Simulation summary

* ThCu2Ge2 (I4/mmm): PBEsol volume per atom 17.1 Å3/atom
* In4GaP2Sb3 (R3m), +2.4% uniaxial strain along [0001]: PBE volume per atom 31.4 Å3/atom